Calculated properties

Cu<sub>2</sub>NaP (space group Cmcm, #63) by PET-OMat, on slabs that it relaxed and DFT didn't -> weighted surface energy of the Wulff shape (slabs relaxed by MLIP only) 0.41 J/m², Wulff area fraction of the predominant crystal form, from slabs optimized solely with a machine-learned interatomic potential 53 %, flatness of the Wulff construction from ML-relaxed slabs without DFT relaxation 2.14, Wulff shape elongation (slabs relaxed with an MLIP only) 1.11, ECS sphericity from surface slabs optimised with an ML potential alone 0.79
PbAuCs<sub>3</sub>Ge<sub>3</sub> (space group Pmm2, #25) by PET-OMat, on slabs that it relaxed and DFT didn't -> weighted surface energy of the Wulff shape (slabs relaxed by MLIP only) 0.15 J/m², Wulff area fraction of the predominant crystal form, from slabs optimized solely with a machine-learned interatomic potential 52 %, flatness of the Wulff construction from ML-relaxed slabs without DFT relaxation 1.43, Wulff shape elongation (slabs relaxed with an MLIP only) 1.31, ECS sphericity from surface slabs optimised with an ML potential alone 0.88